Calculated properties

crystal	case	functional	remark	result
Al(CH<sub>3</sub>)<sub>3</sub>Cl(a) + NiCl(a) → Al(CH<sub>3</sub>)<sub>2</sub>Cl(a) + Ni(CH<sub>3</sub>)Cl(a) on a Ni(111) surface	-	harmonic transition-state theory on rev-vdW-DF2	this method missed its lab check on barriers; a bond is so stretched that an adsorbate may be little more than its pieces; a pose with a barely broken bond is lower; the path may rise further; the path may not begin at the reactant's pose; only an estimate, as no saddle converged	log10 of the site-normalized backward rate constant in s⁻¹ at unit coverages, 300 °C 6.0
a Ga dangling bond (backed by three N) near the interface of SiO2 on the polar faces of GaN	0.7 Å into the GaN from interface 1, the Ga face, (0001), of GaN against SiO2, total charge 0, reaction: among the atoms of Ga-F + H2O, a step that breaks Ga-F, Ga-O and Ga-O and forms Ga-O, Ga-O and Ga-F	r2SCAN+rVV10 + transition-state theory with a kT/h prefactor	one path at one site in one model; a more direct path may be much lower; not checked against measurements	log10(forward rate / 1 s⁻¹) at 125 °C 10.6; log10(forward rate / 1 s⁻¹) at 400 °C 11.8; log10 of the reverse rate in s⁻¹ at 125 °C -7.7; log10 of the reverse rate in s⁻¹ at 400 °C 0.9